First-principles data

1. ZrMg7 (space group Fm-3m): r2SCAN net spin moment 0.15 μ_B/atom
2. Np3LaRb4O12 (space group C2/m): r2SCAN+U net spin moment 0.00 μ_B/atom
3. AmCs3Sb2O6 (space group P-3m1): r2SCAN net spin moment 0.50 μ_B/atom
4. Co4Fe2Ge2C (space group I4/mmm): r2SCAN net spin moment 0.00 μ_B/atom
5. NbMn2Ni9 (space group P4/mmm): r2SCAN net spin moment 0.94 μ_B/atom
6. Mn3VP6O24 (space group R3): r2SCAN+U net spin moment 0.06 μ_B/atom
7. SrN2 (space group P42/mnm): r2SCAN net spin moment 0.00 μ_B/atom
8. IrSrBa3 (space group Cc): r2SCAN+rVV10 net spin moment 0.05 μ_B/atom
9. BiNb6S8 (space group P-3): r2SCAN net spin moment 0.00 μ_B/atom
10. PdPbCs2Cl6 (space group Fm-3m): r2SCAN+rVV10 net spin moment 0.00 μ_B/atom
11. FeMn3Y2Ge4 (space group P-4m2): r2SCAN net spin moment 0.57 μ_B/atom
12. MnAgSe2 (space group P3m1): r2SCAN net spin moment 1.00 μ_B/atom